DFT results

With PBEsol+SOC, we obtain for N substituting for O (4-fold site) in RbCrS2O8 (space group P-3) (1 in 24) a net spin moment of the cell of 7.999 μB, a largest spin moment on one atom of 2.689 μB and a largest orbital moment on one atom, in size of 0.037 μB.

Calculations on Ga replacing Au in Ni3AuO (space group Pm-3m, no. 221) (1/7 substitution) with SG4 yield a density of states within about 0.4 eV of the Fermi level of 1.160 states/eV per atom.

Calculations on Li replacing Pd (site 2 of 3) in Y2Pd4CuGa3 (space group C222, no. 21) (1/12 substitution) with PBEsol (remark: doubtful: it relaxed to a cell whose proportions differ from the given one's by over 8%) yield a density of states within about 0.4 eV of the Fermi level of 0.529 states/eV per atom.

With HSEsol, we obtain for the (100) surface of TiPt2Zn2 (space group C2/m) (9.2 Å film) a density of states within about 0.2 eV of the Fermi level of 0.492 states/eV per atom.

With HSE06, we obtain for CaLaAgTe3 (space group P21/m, no. 11) (remark: doubtful: it includes the strain energy of another functional's geometry) an energy of formation of -1.43 eV per atom.

Calculations on SnW2MoS8 (space group Pmm2, no. 25) with HSEsol yield a density of states within about 0.4 eV of the Fermi level of 0.131 states/eV per atom.

Calculations on the (110) Y4IrAg3 surface (space group P4/mmm, no. 123) (d_slab = 12.4 Å) with PBEsol yield a surface energy of 1.10 J/m².

With PBEsol, we obtain for a neutral In-on-Rh antisite in Rh6In3B2Sn2 (space group P-62m) (26-atom cell) a density of states within about 0.4 eV of the Fermi level of 0.299 states/eV per atom.

Calculations on the (100) TaWAu surface (space group P4/nmm, no. 129) (d_slab = 8.2 Å) with HSE06 yield a work function of 4.18 eV.

Calculations on CoRuNi2Si2 (space group Pmn21, no. 31) with optB86b-vdW yield a density of states within about 0.4 eV of the Fermi level of 0.835 states/eV per atom, a spin polarisation near the Fermi level of -22.36 % and a largest spin moment on one atom of 0.719 μB.

Calculations on the (11-20) surface of CdZn3Se2Te2 (space group P3m1) (10.5 Å film) with HSE06 yield a mean distance to the nearest neighbour of 2.516 Å, a distance between the film's outermost nuclei of 9.592 Å and a shortest distance between two atoms of 2.380 Å.

With r2SCAN, we obtain for a neutral Cu vacancy (next to 7 Cu, 1 Ni and 4 Pt) in Pt3NiCu4 (space group Amm2) (32-atom cell, from the pure elements) a defect formation energy of 1.33 eV.

Calculations on the (11-20) SrAuAs surface (space group P-6m2, no. 187) (d_slab = 6.6 Å) with PBEsol yield a density of states within about 0.2 eV of the Fermi level of 0.218 states/eV per atom.

Experimentally, undoped CuInS2 (chalcopyrite, I-42d) has a band gap of 1.55 eV. With HSE06, we obtain for Zn replacing In in CuAu-ordered CuInS2 (10% Zn doping) a theoretical widest gap near the Fermi level of 1.293 eV and a theoretical gap between filled and empty levels of 0.000 eV.

Calculations on the (101) Hf5NbFe4 surface (space group P4/mmm, no. 123) (d_slab = 9.2 Å) with HSE06 yield a density of states within about 0.2 eV of the Fermi level of 0.503 states/eV per atom, a spin polarisation near the Fermi level of -4.85 % and a largest spin moment on one atom of 3.104 μB.

Calculations on a freestanding sheet of Hf2Pt3S7Se3 (space group Cm, no. 8) (1L nanosheet) with rVV10 yield a cleavage energy of 0.39 J/m².

Calculations on a substitutional Zr impurity (14-fold site) in omega-phase Ti (1/36 substitution) with BEEF-vdW yield a density of states within about 0.4 eV of the Fermi level of 1.225 states/eV per atom.

Calculations on Ni replacing Fe in Nb2Fe3Co (space group R-3m, no. 166) (1/12 substitution) with HSE06 (remark: doubtful) yield a net spin moment of the cell of 43.22 μB.

With SOGGA, we obtain for the (010) Hf4Zr2CN5 surface (space group C2/m, no. 12) (d_slab = 9.6 Å) a work function of 3.04 eV.

Calculations on ordered Rb0.5Li0.5Cl (space group Cmcm, no. 63) with N12-SX yield a theoretical widest gap near the Fermi level of 6.526 eV and a theoretical gap between filled and empty levels of 6.526 eV.

With OFR2, we obtain for Ta replacing Zr in ZrCrNi4 (space group F-43m, no. 216) (1/4 substitution) (remark: not the ground state; doubtful: it includes the strain energy of another functional's geometry) a substitution energy of 0.68 eV.

With r2SCAN+D3(BJ)-ATM, we obtain for vanadium replacing Cu in stannite-type Cu2ZnSnS4 (1/8 substitution) (remark: doubtful: the moment doesn't fit the electron count, so bands are partly filled on this k-mesh) a net spin moment of the cell of 3.333 μB and a largest spin moment on one atom of 2.343 μB.

Calculations on the neutral Mg vacancy in Mg4IrCu3 (space group P4/mmm, no. 123) (32-atom simulation cell) with PBEsol yield a density of states within about 0.4 eV of the Fermi level of 0.384 states/eV per atom.

Calculations on Ba2Ti13O22 (space group Cmce, no. 64) with r2SCAN+D3(BJ)-ATM yield an energy of formation of -3.27 eV per atom.